Simulation summary

Within HSE, the MgIrP (100) surface (Pnma) (slab thickness = 9.5 Å) is found to have a density of states within about 0.2 eV of the Fermi energy of 0.278 states/eV per atom.
Within r²SCAN+SOC, the Rh3PtAl4 (110) surface (P4/mmm) (slab thickness = 6.2 Å) is found to have a density of states within about 0.2 eV of the Fermi energy of 0.490 states/eV per atom.
Within GGA-PBEsol, the Pt3Ag (11-20) surface (R-3m) (slab thickness = 5.5 Å) is found to have a density of states within about 0.2 eV of the Fermi energy of 1.653 states/eV per atom.
Within HSE, the Nb3Ru4Cu (100) surface (I4/mmm) (slab thickness = 11.0 Å) is found to have a density of states within about 0.2 eV of the Fermi energy of 0.402 states/eV per atom.
Within GAM, an ultrathin sheet of NbFeSe2 (P21/c) (2-layer) is found to have a density of states within about 0.2 eV of the Fermi energy of 0.434 states/eV per atom, a spin polarization around the Fermi energy of -15.13 % and a highest spin moment of any atom of 2.447 μB.
the TiPt4 (100) surface (Imma) (slab thickness = 7.9 Å) was studied in GGA-PBEsol, where its density of states within about 0.2 eV of the Fermi energy equals 0.803 states/eV per atom.
The (0001) surface of Co2Ni3Cu (P-3m1) (18.2 Å film) was studied in r²SCAN+rVV10, where its density of states within about 0.2 eV of the Fermi energy equals 0.887 states/eV per atom, its spin polarization around the Fermi energy equals -72.03 % and its highest spin moment of any atom equals 2.009 μB.
Within rVV10, NbSn2S6 (R-3) is found to have a density of states within about 0.2 eV of the Fermi energy of 0.309 states/eV per atom, a polycrystalline shear modulus in the Voigt-Reuss-Hill approximation of 19.65 GPa, a Young's modulus E in the Hill approximation of 50.01 GPa, a C11 of 111.2 GPa, a C12 of 33.88 GPa and a C13 of 17.74 GPa.